Simulation summary

Compound & Symmetry & Case & Theory & Remark & Result \\
\hline
the gas-phase dissociative ionization e⁻ + CFClI2 → CFClI + I⁺ + 2 e⁻ & - & - & ωB97M-V//ωB97X-D3(BJ) & - & 0 K thermochemical threshold energy 12.11 eV \\
amorphous InGaZnO$_4$ with a surface OH density of 6.9 nm⁻² & - & surface Ga atom (bonded to 3 O, and to F of the adsorbate; 1.2 Å below the adsorbate-free surface's top heavy atom) beside reacted HF (split into F (on Ga) and H (on O)), surface coverage 0.86 nm⁻² & r2SCAN+rVV10 & one small patch, and a learned potential made the glass; the surface is metastable, as it has a lower form; other products may be lower & shortest Ga–O bond 1.81 Å; max. Ga-O bond distance 1.89 Å; Ga–F bond length to the adsorbate 1.80 Å \\
clean RuAl(110) surface & - & N atom (bonded to 2 C and Ta; one of 3 alike) of intact adsorbed Ta(NMe2)5, surface coverage 1.00 nm⁻² & RPBE ΔSCF on r2SCAN+rVV10 geometries & not checked against measurements; at best metastable, as a reacted form is lower & core-level N 1s binding-energy shift (relative to N bonded to 2 C and Ta in gaseous Ta(NMe2)5, 1.45, 1.45 and 2.04 Å from its heavy neighbours, after adding the adsorbate-free surface's work function) -0.30 eV \\
gas-phase dissociative electron attachment e⁻ + Al(OMe)2 → Al(OMe) + OCH3⁻ & - & - & B2GP-PLYP-D3(BJ)//ωB97X-D3(BJ) & not checked against measurements & 0 K thermochemical threshold energy 1.27 eV \\
gas-phase reaction ScCp3 → ScCp2 + Cp & - & - & rev-vdW-DF2//PBE0-D3(BJ) & not checked against measurements & molar enthalpy of reaction at 298 K 293.9 kJ mol⁻¹ \\
polar orthorhombic ZrO$_2$ (space group Pca2_1) with 3.12% of the cations replaced by La and 1.56% of the anions replaced by F & - & 0 GPa, one Zr$_{31}$LaO$_{63}$F quasirandom supercell, spatially uniform +P to −P switching, tetragonal pathway & r2SCAN+rVV10 & - & volume per cation site at the transition state 34.37 Å³; calculated VBM–CBM gap (at the transition state) 4.66 eV \\
non-polar orthorhombic (Pbcn) HfO2 with W on 12.5% of the cation sites and compensating vacancies on 6.25% of the cation sites & - & stress-free, one quasi-random Hf26W4O64 cell & DFT-r2SCAN & not checked against measurements & smallest pseudocubic lattice constant 4.866 Å; middle pseudocubic lattice parameter 5.215 Å; longest pseudocubic lattice constant 5.746 Å \\
diamond-cubic Ge & Fd-3m & interstitial Zn, in its lowest form at each charge & DFT-HSE06 & - & shift of the defect formation energy on -1.5% hydrostatic volume change, q = +2, Fermi level pinned at the valence band maximum 115 meV; shift of the defect formation energy on +1.5% hydrostatic volume change, q = +2, Fermi level pinned at the valence band maximum -110 meV; change in defect formation energy at +1% strain under uniaxial stress along [110], charge state +2, Fermi level at the VBM 38 meV \\
CH$_3$CH$_2$CH$_2$(a) → CH$_3$CHCH$_2$(a) + H(a) on the Si-terminated (10$\bar{1}$2) face of NbSi$_2$ & - & - & r2SCAN+rVV10//rev-vdW-DF2 & not checked against measurements & reaction energy with each species adsorbed separately 0.19 eV \\
wurtzite-type ZnO & - & film orientation (0001), biaxial strain ε = -1% & r2SCAN+rVV10 & not checked against measurements & lattice parameter a 3.193 Å; unit-cell edge c 5.251 Å \\
Cl-terminated ($\bar{1}$11) surface of monoclinic HfO$_2$ with 9.2 Cl atoms per nm² & - & reaction Hf(CH3)3* + Cl* → Hf vacancy + HfCl(CH3)3(g) at a top Hf atom (originally bonded to 4 O and 3 Cl), surface area of 1.31 nm² per cell & r2SCAN+rVV10 & not checked against measurements; includes the strain of a crowded layer; may include a rearrangement of the surface & desorption energy of the volatile etch product 1.60 eV \\
amorphous In-Ga-Zn-O (In:Ga:Zn = 1:1:2) & - & O atom (bonded to 1 In, 1 Ga and 1 Zn; 3.81 Å from the defect) at interstitial H (charge -1; as a hydroxyl; nearest metals Zn at 2.5 Å, In at 2.6 Å, Zn at 2.6 Å, Zn at 2.9 Å and Zn at 3.0 Å) & DFT-r2SCAN & such values missed their lab check; a learned potential made the glass; it may ionize in a larger cell; metals trap two of the electrons, and in HSE06 such forms are almost never as stable as charge +1; includes a lasting rearrangement of the glass & ¹⁷O quadrupolar coupling constant C_Q 5.47 MHz; EFG asymmetry parameter η 0.30 \\
Ru (0001), bare & - & reaction [C4H9S]* + Ru(PhEt)(Et-chd) → [C4H9S]Ru(PhEt)* + Et-chd (Ru(PhEt)(Et-chd) = (1-ethyl-1,4-cyclohexadiene)(ethylbenzene)ruthenium) at a full inhibitor layer of butanethiol (bound by BuSH → C4H9S* + ½ H2; 5.7 per nm²), less one molecule per cell,, 1.57 nm² periodic slab, gas held at 10 Pa & transition-state theory on rev-vdW-DF2//r2SCAN+rVV10 & not checked against measurements; a structure isn't fully relaxed; from a constrained structure, not a true saddle; its electronic state is in doubt; the final products' energy is unknown; with estimated vibrations & lg(r$_{net}$ / s⁻¹) per site, competing pathways excluded, T = 150 °C -57.2; lg(r$_{net}$ / s⁻¹) per site, competing pathways excluded, T = 250 °C -46.3; lg(r$_{net}$ / s⁻¹) per site, competing pathways excluded, T = 350 °C -38.9 \\
(010)-oriented monoclinic HfO$_2$ between (110)-oriented tungsten electrodes with an additional 5.6 oxygen atoms per square nanometre & - & Hf atom (bonded to 6 O at 1.98 to 2.38 Å; 3.5 Å from the defect's centre; 3.0 Å into the monoclinic HfO2(010) from the electrode's outer plane) at Cl on O's site (2.1 Å into the monoclinic HfO2(010) from the electrode's outer plane) in a stack & DFT-r2SCAN & one small model of the interface; includes a wider rearrangement of the stack; atoms move off their sites & ground-state QTAIM charge of Hf 2.65 e; number of electrons gained by the core-ionized atom in bands within ~1 eV of E$_F$ 0.64 \\
homonuclear pair of neutral technetium atoms in isolation & - & pair energy minus the sum of the isolated-atom energies, lowest state found & scalar-relativistic MP2 & not checked against measurements & interatomic potential energy U(r) at r = 1 Å 177.2 eV; interatomic potential energy U(r) at r = 1.1 Å 103.4 eV; interatomic potential energy U(r) at r = 1.2 Å 58.90 eV; interatomic potential energy U(r) at r = 1.3 Å 31.35 eV \\
N-for-O substitution in a monoclinic HfO$_2$(001) stack with Ti$_3$AlC(001) electrodes on both sides & - & 1.7 angstrom from the electrode's outer atomic plane at interface no. 1, bonding partners 2 Hf and 1 Ti, 7.5×10¹³ per square centimetre & DFT-r2SCAN & one site in one model; the defect moves or rebonds away from this site; not checked against measurements & ΔE$_f$ at the gate-electrode Fermi level, N$_2$ and O$_2$ molecules as references 2.45 eV \\
indium zinc oxide (amorphous, 5 In per 1 Zn) & - & In atom (neighbours O at 2.14, 2.19, 2.19, 2.19, 2.25 and 2.27 Å; nearest metal In at 3.21 Å; 4.84 Å from the defect) at an O vacancy (charge +1; the missing O was bonded to 4 In; nearest metals In at 1.9 Å, In at 2.1 Å, In at 2.4 Å, In at 2.9 Å and In at 3.7 Å) & DFT-r2SCAN & a learned potential made the glass; it may ionize in a larger cell; this form is never the stable one in HSE06 & s contribution to the local spin moment in the PAW sphere 0.003 electrons; p-electron spin moment of the atom within its PAW sphere 0.001 electrons; n$_d$↑ − n$_d$↓ in the atom's PAW sphere 0.000 electrons \\
gas-phase dissociation MeSO3H⁻ (in loosely held pieces) → CH3SO3⁻ + H & - & parent molecule: methanesulfonic acid & ωB97M-V//ωB97X-D3(BJ) & not checked against measurements & D(0 K) 0.33 eV \\
gaseous InMe(CF3) & - & name: methyl(trifluoromethyl)indium & ωB97M-V without VV10//ωB97X-D3(BJ) & - & total dipole moment 3.36 D \\
Mo (110), bare & - & reaction MoCl5 → MoCl4* + Cl* at a full inhibitor layer of trimethylamine (bound by NMe3 → C3H8N* + ½ H2; 3.3 per nm²), 1.54 nm² periodic slab, gas held at 10 Pa & transition-state theory on r2SCAN+rVV10 & not checked against measurements; the inhibitors move aside, over an unknown barrier; with estimated vibrations & Arrhenius activation energy E$_a$ with the adsorbed state as initial state, T = 400 °C 0.09 eV; log10 of the pre-exponential factor for the reaction from the adsorbed state in s⁻¹ at 400 °C 13.2; log10 of the surface reaction rate constant relative to the adsorbed state, k in s⁻¹, T = 400 °C 12.5; lg(k$_{rev}$/s⁻¹), T = 400 °C 11.1; log10 of the forward rate per site in s⁻¹ at 400 °C, ignoring the reverse reaction 4.1 \\
bare (0001) surface of α-Al$_2$O$_3$ & - & surface Al atom (bonded to 3 O, and to C of the adsorbate; 0.7 Å above the adsorbate-free surface's top heavy atom) beside reacted SiMe3(OMe) (split into C3H9OSi (on Al and O) and CH3 (on Al)), surface coverage 0.73 nm⁻² & HSE06 ΔSCF on r2SCAN+rVV10 geometries & its lab check passed, but had no case like this; other products may be lower & Al 2p3/2 BE shift from the substrate signal -0.66 eV \\
wurtzite ZnO co-doped with Li (8.33% of cation sites) and Ga (8.33% of cation sites) & - & unstressed, one Zn$_{40}$Li$_4$Ga$_4$O$_{48}$ SQS, +P to −P along the lowest unconstrained path located, 48 f.u. switched & HSE06 on r2SCAN+rVV10 geometries & not checked against measurements & energy barrier for polarization reversal 42.3 meV per formula unit \\
NiAs-type CuSn & P6$_3$/mmc & - & DFT-HSE06 & not checked against measurements & G/A (ballistic) across (0001) 0.811 ×10¹⁵ S/m²; G/A (ballistic) across (10$\bar{1}$0) 0.850 ×10¹⁵ S/m²; G/A (ballistic) across (11$\bar{2}$0) 0.852 ×10¹⁵ S/m²; G/A (ballistic) across (10$\bar{1}$1) 0.823 ×10¹⁵ S/m²; mean ballistic G/A, averaged over all planes 0.823 ×10¹⁵ S/m² \\
amorphous In-Ga oxide (In:Ga = 3:1) & - & In atom (with a share of the trapped electrons; neighbours O at 2.04, 2.11 and 2.16 Å; nearest metal In at 2.84 Å; 3.18 Å from the defect) at interstitial H (charge -1; as a hydroxyl; nearest metals In at 2.6 Å, In at 2.6 Å, In at 2.7 Å, Ga at 2.8 Å and Ga at 2.9 Å) & DFT-r2SCAN & a learned potential made the glass; it may ionize in a larger cell; metals trap two of the electrons, and in HSE06 such forms are almost never as stable as charge +1 & s-electron gain inside the atomic sphere vs. the same atom with no defect 0.14 \\